Simulation summary

formula; theory; remark; result
O2 on Re(0001), with oxygen at 1/4 ML; r2SCAN (VASP, free layers: 2, k points: 12, layers: 4); -; "barrier to O2 dissociation 0.00 eV; O2 dissociative chemisorption energy -6.82 eV"
a Σ7(123) grain boundary in Mo; r2SCAN (VASP, on a learned potential's structure, cutoff ev: 450, mesh ang: 45, semicore: True); -; GB energy 2.104 J/m²
O hopping along O-Si⁴⁺-O in amorphous SiO2, model A (around 80: Si-O-Si 138° and 171°); DFT-HSE06; -; formation energy referenced to the atom in crystalline Si 4.50 eV
Sn_Si in the film at the a-Ti0.50Si0.50/Si interface (sample 7, site 1, neighbors: 3 Ti, 2 Si); DFT-r2SCAN; -; "extra volume due to the impurity atom 5.74 Å³; residual ΔE after dopant removal 0.0014 eV; magnitude of the irreversible volume change left after dopant removal 0.38 Å³"
O* on the Ag(111)-supported Al monolayer with +3% applied strain; the mean of r2SCAN and BEEF-vdW; -; "E_ads(O) at 1/4 ML -4.47 eV; adsorption energy of oxygen on increasing the coverage from 1/4 to 1/2 ML -4.52 eV; incremental adsorption energy of O from 1/2 to 1 ML coverage -5.52 eV; work function change at 1/4 ML -0.19 eV; O–surface stretching frequency at 1/4 ML 318 1/cm; energy change on swapping the surface and subsurface layers under oxygen 2.0 eV atom⁻¹"
O hopping along Si³⁺-AlH(for O)-Ge(for Si⁴⁺) at a Si(110)/SiO2 interface, model B (across 13: Si-O-Si 132°); HSE06 (CP2K, on relaxed structures, arrangements: 3); -; energy change ΔE of the diffusion jump 1.67 eV
Sb migration along the O–Si⁴⁺–O path in a-SiO2 containing an oxygen vacancy (around site 105, Si–O–Si angles 144° and 167°); r2SCAN (VASP, on a learned potential's structure); -; formation energy referenced to the atom in crystalline Si 3.27 eV
oxygen adsorbed on Pt(111) after dosing 1 L O2 at 450 K; the mean of r2SCAN and BEEF-vdW; a saddle wasn't confirmed; "differential adsorption energy ΔE_diff of the last O adatoms -1.08 eV; integral adsorption energy per O atom -1.08 eV"
Cu Σ5(310) grain boundary; LDA (VASP, on a learned potential's structure, mesh ang: 45); -; GB energy 1.07 J/m²
Si0.5Ge0.5 contacted by an amorphous Ti0.33(Si,Ge)0.67 film containing arsenic on germanium site 5 (adjacent to 5 Ti, 1 Ge and 1 Si, sample 2); DFT-r2SCAN; -; "extra volume due to the impurity atom 0.935 Å³; residual ΔE after dopant removal 2e-05 eV; magnitude of the irreversible volume change left after dopant removal 0.038 Å³"
oxygen adsorbed on Nb(110) after dosing 13.1 L O2 at 400 K; kinetic Monte Carlo on BEEF-vdW (VASP); -; oxygen coverage θO 0.85 ML
H hopping along P(for O)-Si⁴⁺-O in amorphous SiO2, model B (around 31: Si-O-Si 128° and 130°); DFT-HSE06; -; activation barrier Ea for the diffusion jump 3.07 eV
H2(H3C)Si–OH molecular system; ωB97M-V (PySCF, basis: jul-cc-pV(5+d)Z); -; ΔEr (reaction with F atom) -1.214 eV
Ga for Si in plane 5 (site 3, with 4 Si as neighbours) at a contact of amorphous Ti0.50Si0.50 on Si, wide sample 3; HSE06 (our DFT code, unrelaxed, k points: 2); -; "dopant segregation energy referenced to the bulk -0.94 eV; ΔSBH for electrons 0.471 eV"
O/Re(1 ML)/Rh/Re(0001) system subjected to +3% strain; r2SCAN (VASP, free layers: 2, k points: 12, layers: 4); -; "E_ads(O) at 1/4 ML -3.94 eV; adsorption energy of oxygen on increasing the coverage from 1/4 to 1/2 ML -3.69 eV; incremental adsorption energy of O from 1/2 to 1 ML coverage -3.36 eV"
Σ9(114) grain boundary in Ir with P at interstitial site 1 and H at interstitial site 3; LDA (Quantum ESPRESSO, on a learned potential's structure, mesh ang: 32); -; "energy of segregation per defect -1.27 eV; GB energy 0.61 J/m²"